## quartz (silicon dioxide) (space group P3$_{2}$21, no. 154), Os on the Si site (Os$_\text{Si}$), charge +2, spin 1, about C2 symmetry, nucleus: Os with 4 O at 1.77 to 1.78 Å, part of the defect and with the most spin
PBEsol on HSE06 geometries results
remark: transition-metal guests' couplings missed their lab check; the ground state is unsure; much of the isotropic part may be the PAW potential's error; the PAW potential made test molecules' isotropic parts too large; the orbital term is left out, and may be large; the isotropic part lacks core polarization
isotropic part of the ¹⁸⁹Os hyperfine tensor: -204 MHz

## wurtzite aluminum nitride (space group P6$_{3}$mc, no. 186), Os on the Al site (Os$_\text{Al}$), charge +3, spin 1, about C3v symmetry, nucleus: Os with 4 N at 1.86 to 1.90 Å, part of the defect and with the most spin
HSE results
remark: transition-metal guests' couplings missed their lab check; much of the isotropic part may be the PAW potential's error; the PAW potential made test molecules' isotropic parts too large; the orbital term is left out, and may be large; the isotropic part lacks core polarization; in a test radical the isotropic part was over 25% off the all-electron value
isotropic part of the ¹⁸⁹Os hyperfine tensor: -244 MHz

## monoclinic zirconium oxide, Os on the Zr site (Os$_\text{Zr}$), charge +2, spin 1, about C1 symmetry, nucleus: Os with 7 O at 1.88 to 2.10 Å, part of the defect and with the most spin
PBEsol on HSE06 geometries results
remark: transition-metal guests' couplings missed their lab check; much of the isotropic part may be the PAW potential's error; the PAW potential made test molecules' isotropic parts too large; the orbital term is left out, and may be large; the isotropic part lacks core polarization
isotropic part of the ¹⁸⁹Os hyperfine tensor: -188 MHz